First-principles data

SiO2 on Si0.5Ge0.5(001) coherently strained to Si, Si dangling bond (backed by two Si and one Ge, a centre of the Pb family) with B in place of the Si near the interface, 0.9 Å into the Si0.5Ge0.5 from interface 1; TASK (remark: one site in one model; the same calculation in HSE06 missed its lab check); (0/-1) charge transition level above the VBM of Si0.5Ge0.5: 0.46 eV